Task: estimate the r2SCAN meta-GGA result for LaRu4Ge6 (I-42m).
Answer: volume 18 Å³/atom